DFT results

When NbVCl6 (P-31m) is calculated with r2SCAN+U+rVV10, the incompressibility is 16 GPa. We ran G0W0 with spin-orbit coupling on Mg3Nb6O11 (P-3m1) and found that its calculated energy band gap is 1.2 eV. We ran HSE06 on Cs2CoF5 (P4/mmm) and found that its largest atomic magnetic moment is 3.18 μ_B, its spontaneous magnetization is 0.00 T and its FM stabilisation energy against the most favourable competing order is -29 meV per magnetic atom. We ran r2SCAN on a (110) slab of V3N2 (Pmn2_1) and found that its workfunction is 3.9 eV.